crystal	space group	system	observed	theory	result
Al2O3 (aluminum oxide)	P63/mmc	(21-30) surface plane	Al2O3 (phase not stated): mean surface energy 0.905 J/m² (polycrystal)	r2SCAN	surface energy per unit area 1.79 J/m2
Ag2MoO4 (silver molybdenum oxide)	Fd-3m	-	-	r2SCAN+rVV10	bulk modulus 92 GPa
W4MoCrZn6Al12	Pm	-	-	r2SCAN+rVV10	mass density 7.71 g/cc; signed distance to the hull of all other phases (positive above) 26 meV per atom; cohesion energy 4.25 eV atom⁻¹; total DOS at the Fermi energy 0.07 per eV per atom
Ta6Mo5Pt intermetallic	Immm	(100) surface plane	-	r2SCAN	work function 4.67 eV
Rb2HfSI4	P4/mmm	-	-	r2SCAN+rVV10	bulk modulus 18 GPa
AuRuTe4	P2/m	(100) surface	-	r2SCAN+rVV10	work function 5.15 eV
La2Th2Ge3 (lanthanum thorium germanide)	I213	(211) surface plane	-	r2SCAN	surface energy per unit area 1.11 J/m2
GaAl3N4	I-42m	interstitial Li	-	the study of a defect (r2SCAN, against HSE06's band edges)	mid-gap defect formation energy in the most favourable chemical-potential limit 0.94 eV; midgap interstitial formation energy E_form relative to the elemental phase 0.39 eV
Ru2B3 (ruthenium boride)	P63/mmc	dilute Cu impurity	-	r2SCAN	solution energy of Cu relative to its pure element 2.08 eV; solution enthalpy ΔH_sol of Cu at the solid solubility limit 2.08 eV; lattice volume change per dissolved copper atom -0.7 Å³; heat of solution at saturation minus that from the element 0.00 eV
Nb2Ga2GeSi	Cmcm	(010) surface plane	-	r2SCAN	surface energy per unit area 0.47 J/m2
K2BiNbO6 (potassium bismuth niobium oxide)	Pmc21	-	-	r2SCAN	mass density 5.76 g/cc; signed distance to the hull of all other phases (positive above) 35 meV per atom; cohesion energy 4.75 eV atom⁻¹
CaCo3As8O16	P-4b2	-	-	r2SCAN+U	largest atomic magnetic moment 2.60 μB; net magnetization 0.00 T; ferromagnetic stabilization energy relative to the lowest competing magnetic order -3 meV per magnetic atom